Within B3LYP-D4/C-PCM with 12 explicit outer waters, aqueous [Sn(NH2OH)2(H2O)2]²⁺ (seesaw, singlet, ligand bound by 2 O on N, protonated at amine N ×2; ligand, in any protonation state: hydroxylamine) is found to have a mean bond length from Sn to the ligand's O on N of 2.212 Å, a mean bond length from Sn to water of 2.486 Å, a number of hydrogen bonds donated to the outer waters of 8 and a number of hydrogen bonds accepted from the outer waters of 3.